DFT results

Task: estimate the LAK result for Vac_{Ti}⁰ in cubic ordered Hf₀.₂₅Ti₀.₇₅N (Pm-3m) (32-atom cell, chemical potentials of the pure elements) (remark: doubtful: it includes the strain energy of another functional's geometry).
Answer: formation energy E_f 2.02 eV

Task: estimate the HSE06@PBE result for the (110) facet of tetragonal MgGeP₂ (magnesium germanium phosphide) (I-42d) (film 6.2 angstroms in thickness).
Answer: computed direct gap E_g,dir 1.256 eV
In the lab, bulk MgGeP2 (sphalerite, F-43m) shows a band gap of 2.0 eV.

Q: What does DFT (PBE) give for the (001) surface of RuPd2NiGe2 (P-4m2) (13.0 Å film)?
A: The mean nearest-neighbour distance is 2.497 Å, the film thickness t from the outermost nuclear positions is 10.81 Å and the shortest nearest-neighbor distance is 2.452 Å.

Task: estimate the DFT (r2SCAN) result for Sb_{Se} in rhombohedral ordered CdSe₀.₂₅Te₀.₇₅ (R3m) (site fraction 1/4).
Answer: unit-cell parameter a 4.585 Å, c lattice constant 44.75 Å, mean dopant–neighbour distance over the 4 closest atoms 2.778 Å and relative variation of the volume per atom 1.000 %

Task: estimate the DFT (r2SCAN) result for tetragonal HfZrGe₂O₈ (P422).
Answer: formation energy per atom -2.83 eV atom⁻¹

Q: What does DFT (PBEsol) give for Bi_{Si} in orthorhombic ordered Sn₀.₅Si₀.₅O₂ (Cmmm) (biaxial ε_∥ = +1.5% on (001) ≡ {001}_tet, doping level 1/4) (remark: doubtful)?
A: The net spin magnetisation per cell is 0.250 μB and the largest atomic spin magnetic moment is 0.053 μB.

Task: estimate the DFT (PBE) result for the (010) surface of TaGeSi (Fdd2) (8.7 Å film).
Answer: computed energy gap 0.00 eV
In experiments on bulk TaGeSi (phase not stated), the band gap is 0 eV (metallic, no gap).

Q: What does DFT (PBE) give for the (11-20) facet of trigonal ordered Ge₀.₇₅Si₀.₂₅ (P3m1) (8.0-Å-thick slab passivated with hydrogen)?
A: The IP is 4.74 eV.